## Y5Si2Sb (#140)
DFT (r2SCAN) results
PDOS(E_F) of yttrium 4d orbitals per eV per atom of Y: 0.91
PDOS(E_F) of silicon 3p orbitals per eV per atom of Si: 0.22
PDOS(E_F) of antimony 5s orbitals per eV per atom of Sb: 0.009
PDOS(E_F) of antimony 5p orbitals per eV per atom of Sb: 0.069

## Ir2ZnB (#194)
DFT (r2SCAN) results
PDOS(E_F) of iridium 5d orbitals per eV per atom of Ir: 0.47
PDOS(E_F) of zinc 3d orbitals per eV per atom of Zn: 0.015
PDOS(E_F) of boron 2p orbitals per eV per atom of B: 0.16

## La6BiAs3P2 (#12)
r2SCAN+rVV10 results
PDOS(E_F) of phosphorus 3p orbitals per eV per atom of P: 0.016

## BaAu2Bi4 (#136)
r2SCAN+rVV10 results
PDOS(E_F) of barium 5d orbitals per eV per atom of Ba: 0.47
PDOS(E_F) of gold 5d orbitals per eV per atom of Au: 0.11
PDOS(E_F) of bismuth 6s orbitals per eV per atom of Bi: 0.041
PDOS(E_F) of bismuth 6p orbitals per eV per atom of Bi: 0.52

## Ti2PdPtCu2Al2 (#115)
DFT (r2SCAN) results
PDOS(E_F) of titanium 3d orbitals per eV per atom of Ti: 1.00
PDOS(E_F) of palladium 4d orbitals per eV per atom of Pd: 0.14
PDOS(E_F) of platinum 5d orbitals per eV per atom of Pt: 0.24
PDOS(E_F) of copper 3d orbitals per eV per atom of Cu: 0.17
PDOS(E_F) of aluminum 3p orbitals per eV per atom of Al: 0.24

## CeMg2Ag4 (#139)
DFT (r2SCAN) results
PDOS(E_F) of cerium 5d orbitals per eV per atom of Ce: 1.33
PDOS(E_F) of cerium 4f orbitals per eV per atom of Ce: 0.51
PDOS(E_F) of silver 4d orbitals per eV per atom of Ag: 0.038

## La3Zn4Ge2 (#12)
DFT (r2SCAN) results
PDOS(E_F) of lanthanum 5d orbitals per eV per atom of La: 0.78
PDOS(E_F) of lanthanum 4f orbitals per eV per atom of La: 0.062
PDOS(E_F) of zinc 3d orbitals per eV per atom of Zn: 0.007
PDOS(E_F) of germanium 4s orbitals per eV per atom of Ge: 0.008
PDOS(E_F) of germanium 4p orbitals per eV per atom of Ge: 0.12

## La3RhAl3Si2 (#189)
DFT (r2SCAN) results
PDOS(E_F) of lanthanum 5d orbitals per eV per atom of La: 0.52
PDOS(E_F) of lanthanum 4f orbitals per eV per atom of La: 0.046
PDOS(E_F) of rhodium 4d orbitals per eV per atom of Rh: 0.28
PDOS(E_F) of aluminum 3p orbitals per eV per atom of Al: 0.20
PDOS(E_F) of silicon 3p orbitals per eV per atom of Si: 0.081

## Ni2Pd3Cu3 (#71)
DFT (r2SCAN) results
PDOS(E_F) of nickel 3d orbitals per eV per atom of Ni: 1.58
PDOS(E_F) of palladium 4d orbitals per eV per atom of Pd: 0.46
PDOS(E_F) of copper 3d orbitals per eV per atom of Cu: 0.20

## LaY2ZrN4 (#10)
DFT (r2SCAN) results
PDOS(E_F) of lanthanum 5d orbitals per eV per atom of La: 0.20
PDOS(E_F) of lanthanum 4f orbitals per eV per atom of La: 0.042
PDOS(E_F) of yttrium 4d orbitals per eV per atom of Y: 0.23
PDOS(E_F) of zirconium 4d orbitals per eV per atom of Zr: 0.34
PDOS(E_F) of nitrogen 2p orbitals per eV per atom of N: 0.059

## TiVGeC (#186)
DFT (r2SCAN) results
PDOS(E_F) of titanium 3d orbitals per eV per atom of Ti: 0.52
PDOS(E_F) of vanadium 3d orbitals per eV per atom of V: 0.88
PDOS(E_F) of germanium 4s orbitals per eV per atom of Ge: 0.019
PDOS(E_F) of germanium 4p orbitals per eV per atom of Ge: 0.19
PDOS(E_F) of carbon 2p orbitals per eV per atom of C: 0.055

## Co2AuTa4Se12 (#12)
r2SCAN+rVV10 results
PDOS(E_F) of cobalt 3d orbitals per eV per atom of Co: 0.33
PDOS(E_F) of gold 5d orbitals per eV per atom of Au: 0.28
PDOS(E_F) of tantalum 5d orbitals per eV per atom of Ta: 0.33
PDOS(E_F) of selenium 4p orbitals per eV per atom of Se: 0.14

## BaInBi3 (#31)
r2SCAN+rVV10 results
PDOS(E_F) of barium 5d orbitals per eV per atom of Ba: 0.35
PDOS(E_F) of indium 5s orbitals per eV per atom of In: 0.13
PDOS(E_F) of indium 5p orbitals per eV per atom of In: 0.25
PDOS(E_F) of bismuth 6s orbitals per eV per atom of Bi: 0.046
PDOS(E_F) of bismuth 6p orbitals per eV per atom of Bi: 0.46

## Y2ScAl2 (Immm)
DFT (r2SCAN) results
PDOS(E_F) of yttrium 4d orbitals per eV per atom of Y: 0.66
PDOS(E_F) of scandium 3d orbitals per eV per atom of Sc: 0.65
PDOS(E_F) of aluminum 3p orbitals per eV per atom of Al: 0.28

## SrPdZn (#187)
DFT (r2SCAN) results
PDOS(E_F) of strontium 4d orbitals per eV per atom of Sr: 0.41
PDOS(E_F) of palladium 4d orbitals per eV per atom of Pd: 0.12
PDOS(E_F) of zinc 3d orbitals per eV per atom of Zn: 0.006

## FeNi (#187)
DFT (r2SCAN) results
PDOS(E_F) of iron 3d orbitals per eV per atom of Fe: 0.49
PDOS(E_F) of nickel 3d orbitals per eV per atom of Ni: 0.54